DFT results

Rh$_5$Fe$_2$Ge (space group #55) by r²SCAN → Fe local moment 3.44 μ_B, Ge local moment -0.04 μ_B
Ni$_{12}$VSi$_3$ (space group #123) by r²SCAN → V local moment 0.13 μ_B
CoNi4Ir (space group P-1) by r²SCAN → Co local moment 2.10 μ_B, Ir local moment 0.80 μ_B
FeCrAs$_2$ (space group #58) by r²SCAN → Cr local moment 2.82 μ_B, Fe local moment 2.82 μ_B, As local moment -0.12 μ_B
In$_2$Ti (space group #123) by r²SCAN → Ti local moment 1.02 μ_B
NiCoMn$_2$ (space group #123) by r²SCAN → Mn local moment 3.41 μ_B, Co local moment 1.46 μ_B, Ni local moment 0.95 μ_B
WRaF$_6$ (space group #12) by r2SCAN+U → W local moment 0.93 μ_B
RbEu2Br5 (space group I4/mcm) by r2SCAN+rVV10 → Eu local moment 6.90 μ_B
Al$_2$CuIr$_2$CoV$_2$ (space group #115) by r²SCAN → V local moment 0.38 μ_B, Co local moment 1.66 μ_B
Al$_3$Co$_2$Y (space group #74) by r²SCAN → Y local moment 0.05 μ_B, Co local moment 1.31 μ_B
Ru$_4$CoSc$_5$ (space group #123) by r²SCAN → Co local moment 1.21 μ_B
In$_2$Ca$_8$Ge (space group #12) by r²SCAN → In local moment -0.04 μ_B, Ge local moment -0.06 μ_B